Calculated properties

1. MoPt3Pd3, (0001) film, about 9 Å thick (on the ordered crystal's own axes), with Cu for the outermost Pd: HSE06 work function 4.86 eV
2. beta-Mn-type Mo3Al2C, (001) facet, 3.4 Å film: PBEsol work function 4.27 eV
3. RhPd4Ni4, (100) thin film, about 8 Å thick (on the ordered crystal's own axes): BEEF-vdW work function 4.84 eV
4. Zr2AuAg [P4mm], (110) facet, 9.8 Å film: optB88-vdW work function 4.42 eV
5. Pd3NiSb8 [R-3], (0001) facet, 3.7 Å film: PBEsol (remark: doubtful) work function 4.29 eV
6. TiMn2Ga5 [I4/mmm], (100) surface, 5.7 Å film: vdW-DF-C09 work function 4.38 eV
7. Co2Ge [Pnma], (100) facet, 7.4 Å film: HISS (remark: doubtful) work function 4.46 eV
8. Hf2IrPd [Cmcm], (001) facet, 8.6 Å film: PBEsol work function 4.19 eV